Computed values

compound & system & functional & remark & ΔM$_{spin}$ of the FM slab upon adsorption [μB per molecule] \\
\hline
bare (0001)-oriented cobalt surface & ordered monolayer of the thiol C4H10S (R-SH → RS* + ½ H2, R = butyl), 5.44 × 10¹⁴ molecules/cm², 2 per cell & r2SCAN+rVV10 on rev-vdW-DF2 geometries & not checked against measurements; uncertain by about 0.2 μB & 0.1 \\